Task: estimate the harmonic transition-state theory on optB88-vdW//rev-vdW-DF2 result for the reaction AlBr3* → AlBr2* + Br* on Al-terminated Al3Ti(110) (remark: the same calculation in rev-vdW-DF2 missed its lab check on barriers).
Answer: log10(k$_1$/s⁻¹), forward step, T = 200 °C 11.4, log10(k$_1$/s⁻¹), forward step, T = 300 °C 11.6, log10(k$_1$/s⁻¹), forward step, T = 400 °C 11.7, log10 of the site-normalized backward rate constant in s⁻¹ at unit coverages, 300 °C 11.9 and reactive sticking coefficient at 300 °C (log10) 0.0

Q: What does PBE0-D3(BJ) give for gaseous Mo(NH2)4?
A: The singlet–triplet splitting, E$_T$ − E$_S$ is 24.2 kJ mol⁻¹.

Q: What does r²SCAN+rVV10 give for one In atom on a perfect, vacancy-free 1T-HfS$_2$ ML sheet (freestanding) (at the site where it adsorbs) (remark: this method missed its lab check)?
A: The out-of-plane distance from the centre plane of the sheet is 3.48 angstrom.

Q: What does RPBE//rev-vdW-DF2 give for SiBr$_3$Cl(ads) → SiBr$_3$(ads) + Cl(ads) on C54-TiSi$_2$(131) (Si/Ti termination, a < b < c) (remark: it probably has a faster way to split; only an estimate, as no saddle converged; a reactant or product has no intact minimum)?
A: The transition-state energy referenced to the vapour-phase reactant is -0.04 eV.

Task: estimate the DFT-r2SCAN result for the recoil ejection of MoO from the surface of monolayer of MoS2, then modified (S replaced by O: 2.9 per nm²) (kick along the outward normal to the group MoO as a whole with ligands that it shared with its neighbours, which has 4 Mo-S, 1 Mo-O and 2 O-Mo bonds to the surface and whose Mo lies 1.66 Å below the highest atom, 1.40 nm² cell at 0 K).
Answer: mean length of its Mo-S bonds to the surface (before the kick) 2.41 Å, Mo–O distance (bond to the surface, before recoil) 2.09 angstrom, mean length of its O-Mo bonds to the surface (before the kick) 2.08 Å, Mo-O bond length within the group (before the kick) 2.09 Å, total QTAIM charge of the group prior to recoil 0.43 e and initial Bader charge of the Mo recoil atom 1.37 e

Q: What does transition-state theory on r²SCAN+rVV10 give for an individual Cu atom on an uncovered AlN(10$\bar{1}$0) substrate (remark: this method missed its lab check on barriers)?
A: The single-path hopping rate in the second most favourable direction at 25 °C is 3e-09 s⁻¹, the single-path hopping rate in the second most favourable direction at 100 °C is 5.9e-05 s⁻¹, the single-path hopping rate in the second most favourable direction at 250 °C is 4.7 s⁻¹ and the single-path hopping rate in the second most favourable direction at 400 °C is 2400 s⁻¹.

Q: What does CCSD(T)//ωB97X-D3(BJ) give for the reaction C$_2$F$_3$Cl(g) → CFCl(g) + CF$_2$(g) (parent molecule: chlorotrifluoroethylene) (remark: not checked against measurements)?
A: The dissociation energy at 0 K is 3.44 eV.

Task: estimate the ωB97M-V without VV10//ωB97X-D3(BJ) result for gaseous NbI (name: niobium monoiodide) (remark: not checked against measurements).
Answer: mean static electronic polarisability 16.4 Å3

Q: What does r²SCAN+rVV10 on rev-vdW-DF2 geometries give for an ordered monolayer of the alkyne C14H26 (R-C≡CH → RCC* + ½ H2, R = dodecyl) on bare Cu(111) (remark: this kind of calculation missed its lab check)?
A: The SAM packing density with the lowest energy per adsorbate (3.64 vs 4.55 vs 5.21) is 3.64 molecules/nm².

Q: What does PBEsol with spin–orbit coupling + Landauer transport give for the (11$\bar{2}$2)[1$\bar{1}$00] symmetric tilt grain boundary of hcp Re (remark: the same calculation in r2SCAN missed its lab check)?
A: The specific resistance is 0.997 fΩ m², the mean electron reflectivity is 49.3 % and the Landauer G/A is 0.4945 ×10¹⁵ S/m².

Task: estimate the RPBE result for pseudomorphic Mg on bare TiN(111), ending in Ti (remark: the same calculation in r2SCAN+rVV10 missed its lab check on wetting; the slab's magnetism may be an artefact).
Answer: energy change per atom on transferring metal from its unstrained bulk to monolayer 1 (negative when it wets) -0.51 eV, per-atom energy of added monolayer 2 with the unstrained bulk metal as zero -0.02 eV, per-atom energy of added monolayer 3 with the unstrained bulk metal as zero 0.04 eV, excess surface energy of the monolayer-covered substrate over the bare substrate, bulk-metal reference -1.05 J m⁻² and first-layer binding energy per atom with respect to isolated gas-phase atoms (positive if bound) 1.84 eV

Task: estimate the HSE06 on r²SCAN geometries result for a Ga atom (bonded to 4 O; 3.57 Å from the defect) at an O vacancy (charge +2; the missing O was bonded to 3 In and 1 Ga; nearest metals In at 2.2 Å, Ga at 2.2 Å, In at 2.4 Å, In at 2.9 Å and Zn at 3.5 Å) in a-InGaZnO$_4$ (remark: such values missed their lab check; a learned potential made the glass).
Answer: nuclear quadrupole coupling constant C_Q of ⁷¹Ga 12.6 MHz

Q: What does HSE06-D3(BJ) on r²SCAN+rVV10 geometries give for one H2O molecule on free-standing monolayer 1H-WS2 with two S vacancies, one in each face and as close as they can be (remark: r2SCAN+rVV10 missed its lab check on the few such cases measured; the molecule can also react with the sheet)?
A: The adsorption energy at the physisorption minimum (negative for binding) is -0.238 eV.

Task: estimate the DFT-PBEsol result for the Cd$_{Co}$ defect in fluorite-type cobalt disilicide [No. 225] (remark: not checked against measurements).
Answer: Ω$_{rel}$ 15.5 Å3, slope of the defect formation energy versus biaxial strain in the (001) plane (tensile positive) -147 meV/% and formation energy change per unit tensile strain under [100] uniaxial stress -46 meV/%

Q: What does harmonic transition-state theory on r²SCAN+rVV10//rev-vdW-DF2 give for CH$_3$NCH$_2$CH$_2$N* dissociation to CH$_2$NCH$_2$CH$_2$N* + H* on the NiAl(110) surface exposing both Al and Ni (remark: the same calculation in rev-vdW-DF2 missed its lab check on barriers)?
A: The log10(k$_1$/s⁻¹), forward step, T = 200 °C is 2.5, the log10(k$_1$/s⁻¹), forward step, T = 300 °C is 4.5, the log10(k$_1$/s⁻¹), forward step, T = 400 °C is 5.8 and the log10 of the site-normalized backward rate constant in s⁻¹ at unit coverages, 300 °C is 5.1.

Task: estimate the DFT-HSE06 result for Pt$_{Si}$–O$_{i}$ in Si (silicon) (charge -1, spin 1/2, about Cs symmetry, nucleus: Pt with 4 Si at 2.29 to 2.34 Å, part of the defect and with the most spin) (remark: transition-metal guests' couplings missed their lab check; sensitive to the k-mesh; much of the isotropic part may be the PAW potential's error; rough, as it's sensitive to the k-mesh; the orbital term is left out, and may be large).
Answer: ¹⁹⁵Pt hyperfine A-tensor eigenvalue closest to zero 116 MHz, middle-magnitude principal ¹⁹⁵Pt HFCC -662 MHz, ¹⁹⁵Pt hyperfine A-tensor eigenvalue of greatest magnitude -780 MHz and core-polarization part of the isotropic ¹⁹⁵Pt hyperfine coupling -94.7 MHz

Task: estimate the DFT-HSE06 result for V$_{Mg}$–H$_{i}$ in MgO (magnesium oxide) (charge 0, spin 1/2, about C4v symmetry, nucleus: Mg with 6 O at 2.01 to 2.23 Å, 2.23 Å from the atom with the most spin) (remark: HSE06, which gave the structure, may spread the hole too far; the isotropic part lacks core polarization).
Answer: ²⁵Mg Fermi contact term a$_{iso}$ 5.64 MHz and ²⁵Mg axial hyperfine parameter b (A∥ = a + 2b) -0.81 MHz

Q: What does r²SCAN with semicore states give for an O atom (bonded to 1 In and 2 Zn at 1.92 to 2.11 Å) in amorphous oxide with a metal composition of In:Ga:Zn = 1:1:2 (quenched, defect-free, sample ID 4) (remark: such values missed their lab check; a learned potential made the glass)?
A: The oxygen-17 quadrupolar coupling C_Q is -1.51 MHz.

Q: What does optB86b-vdW on r²SCAN geometries give for Mo solute in Ti (titanium) [No. 194] (remark: the same calculation in r2SCAN missed its lab check on differences between solutes; this route is in doubt)?
A: The equilibrium activation enthalpy of vacancy-assisted diffusion, with its most stable site as the zero of energy is 2.40 eV.

Q: What does HSEsol give for As$_{Si}$–F$_{i}$ in α-quartz silica (minimum-energy configuration at every charge state) (remark: the supercell may bias an open shell's anisotropy; not checked against measurements)?
A: The strain derivative of the defect formation energy, dE_f/dε, for biaxial tension in the (001) plane, q = +1, E$_F$ at the VBM is -7 meV/%, the strain derivative of the defect formation energy for uniaxial stress along [100] (tensile strain positive), charge state +1, E$_F$ at the VBM, minimum over defect orientations is -21 meV/% and the formation energy change per unit tensile strain under [100] uniaxial stress, highest value over orientations, q = +1, E$_F$ at the valence band maximum is 8 meV/%.

Task: estimate the DFT-r2SCAN result for an O atom (bonded to 2 In and 2 Zn; 2.93 Å from the defect) at an O vacancy holding one H (charge +1; as H on metal; the missing O was bonded to 3 In and 1 Zn; nearest metals In at 2.0 Å, In at 2.2 Å, Zn at 2.3 Å, In at 2.4 Å and Zn at 3.2 Å) in amorphous In-Ga-Zn oxide (In:Ga:Zn = 4:1:1) (remark: not checked against measurements; a learned potential made the glass; without the cell's charged background, about 0.2 eV higher per unit of positive charge; with the core hole its sign may differ).
Answer: initial-state ΔBE(O 1s) vs. the O mean in the defect-free film -0.23 eV and O 1s binding energy shift in the initial-state approximation, relative to the same atom without the defect 0.22 eV

Q: What does HSE06 on r²SCAN geometries give for an O atom (bonded to 1 In and 2 Ga; 2.54 Å from the defect) at an O vacancy (charge 0; the missing O was bonded to 2 In and 2 Ga; nearest metals In at 1.9 Å, Ga at 2.2 Å, In at 2.3 Å, Ga at 2.4 Å and In at 2.9 Å) in amorphous oxide with a metal composition of In:Ga:Zn = 3:2:1 (remark: such values missed their lab check; a learned potential made the glass)?
A: The oxygen-17 quadrupolar coupling C_Q is 4.04 MHz.

Q: What does DFT-r2SCAN give for Zn at the Cu(111)/TiN(111) coincidence interface with Ti-terminated TiN (solute on an Cu site 1.1 Å from the interface, one per 0.66 nm², 4:3 cell match, 30° rotation, TiN strain -2.4% and -2.4%) (remark: not checked against measurements; an idealized interface, with no sites tried inside the TiN)?
A: The impurity segregation energy with respect to the substitutional position in bulk Cu (negative = attractive) is -0.08 eV.

Q: What does CCSD(T)//PBE0-D3(BJ) give for the gas-phase reaction CoCp2 → Co + [CH]1[CH][CH][CH]([CH]2[CH][CH][CH][CH]2)[CH]1 (remark: not checked against measurements; a large T1 diagnostic; a ground state's spin is unsure)?
A: The reaction enthalpy Δ$_r$H at T = 298 K is 465.8 kJ mol⁻¹.